Calculated properties

Formula	System	Theory	Remark	Ionisation energy (from the bulk band edge, mean of both faces) [eV]
a free-standing (100) film of 6 cation layers cut from polar orthorhombic (Pca21) HfO2	polar axis c, with 1 × (O replaced by NH) on each face per 25 Å² cell	HSE06 on r2SCAN+rVV10 geometries	this method missed its lab check; sensitive to the arrangement of H; the k-mesh can miss a band edge	7.67